Calculated properties

formula & symmetry & method & mean atomic volume [Å3/atom] \\
\hline
Nb2MoO8 & No. 1 & HSE06 & 14 \\